Crystal & Symmetry & System & Functional & Result \\
\hline
6R-CaSi2 & R-3m & (11-20) surface, 5.8 Å film & PET-OMat-S (machine-learned potential) & surface energy γ 0.8 J/m² \\
TiSnO4 & Cmmm & - & GGA-PBE & calculated bandgap 1.8 eV \\
Pt3Pd2Ni3Si4 & Pm, #6 & neutral Pt_Ni defect (4-fold site), calculated in a cell of 24 atoms & GGA-PBE & mean radial shift ⟨Δr⟩ of the defect's first neighbours (negative if inward) 0.074 Å; maximum host-atom displacement 0.113 Å \\
GaAlO3 & R32, #155 & neutral Ga_Al defect, calculated in a cell of 40 atoms & GGA-PBE & mean radial shift ⟨Δr⟩ of the defect's first neighbours (negative if inward) 0.055 Å; maximum host-atom displacement 0.071 Å \\